{"formula": "Ga7P2As5", "sg": "R3m", "xc": "LDA", "remark": "doubtful: it includes the strain energy of another functional's geometry", "E_f [eV per atom]": -0.3}
{"formula": "Ba2TiTaO6", "sg": "P4/mmm", "xc": "PBE", "E_f [eV per atom]": -3.2}